Simulation summary

crystal & symmetry & system & functional & remark & ⁹¹Zr anisotropic hyperfine coupling constant b (A∥ = a + 2b) [MHz] \\
\hline
HfZrO$_4$ & Pc & pair made of substitutional magnesium on the hafnium site and an oxygen vacancy ($\mathrm{Mg_{Hf}}$–$\mathrm{V_{O}}$), polar orthorhombic phase, Hf and Zr in alternate (001) planes, charge -1, spin 1/2, on the O site with 2 Hf and 1 Zr at a mean 2.11 Å, about C1 symmetry, nucleus: Zr with 7 O at 2.04 to 2.28 Å, 3.54 Å from the atom with the most spin & DD-PBE0 on HSE06 geometries & the isotropic part lacks core polarization & -0.62 \\
monoclinic ZrO2 & P21/c & Ca on Zr's site next to Si on Zr's site, charge -1, spin 1/2, about C1 symmetry, nucleus: Zr with 7 O at 2.07 to 2.26 Å, 2.26 Å from the atom with the most spin & PBEsol on HSE06 geometries & this charge is never the stable one; the isotropic part lacks core polarization & -0.24 \\